InGa2Al3Sb6 [P3m1], +2% biaxial strain in the (11-20) plane, other dimensions held | PET-MAD-S 1.6+D3(BJ) (machine-learned potential) | energy relative to the unstrained cell: 8.512 meV/atom | mean in-plane stress, positive in tension: 2.208 GPa
La2GaAl2Ge [P-6m2], +1% biaxial strain in the (0001) plane | SevenNet-0 (machine-learned potential) | energy relative to the unstrained cell: 1.648 meV/atom | mean in-plane stress, positive in tension: 1.059 GPa
trigonal LaHfNbO₆ [P-31c], (0001) in-plane biaxial strain of +1%, no out-of-plane cell relaxation | SevenNet-l3i5+D3(BJ) (machine-learned potential) | energy relative to the unstrained cell: 3.470 meV/atom | mean in-plane stress, positive in tension: 3.803 GPa
chalcopyrite zinc silicon nitride, (001) in-plane biaxial strain of +2.4%, no out-of-plane cell relaxation | r2SCAN meta-GGA | energy relative to the unstrained cell: 16.41 meV/atom | mean in-plane stress, positive in tension: 10.34 GPa
orthorhombic Ba₅SSe₄ [Immm], +1.6% uniaxial deformation along [010] | r2SCAN meta-GGA | energy relative to the unstrained cell: 2.288 meV/atom | uniaxial stress, positive in tension: 1.234 GPa
rock salt quicklime, -1.6% uniaxial deformation along [110] | r2SCAN+D3(BJ) | energy relative to the unstrained cell: 2.244 meV/atom | uniaxial stress, positive in tension: -3.322 GPa
In2Sb2S3Se3 [R3m], +2% biaxial strain in the (0001) plane, other dimensions held | PET-OMat-S+D3(BJ) (machine-learned potential) | energy relative to the unstrained cell: 7.363 meV/atom | mean in-plane stress, positive in tension: 2.340 GPa
monoclinic MgBeCd₄Se₂Te₄ [C2], +2% uniaxial deformation along [010] | PET-MAD-S 1.6 (machine-learned potential) | energy relative to the unstrained cell: 1.129 meV/atom | uniaxial stress, positive in tension: 0.612 GPa
rhombohedral Y₂CS [R3m], biaxially strained by -0.75% in the (11-20) plane | r2SCAN meta-GGA | energy relative to the unstrained cell: 1.637 meV/atom | mean in-plane stress, positive in tension: -1.826 GPa
tetragonal Ba₂Zn₂AsSbF₂ [P4mm], -1% uniaxial deformation along [100] | DFT-LDA | energy relative to the unstrained cell: 0.410 meV/atom | uniaxial stress, positive in tension: -0.750 GPa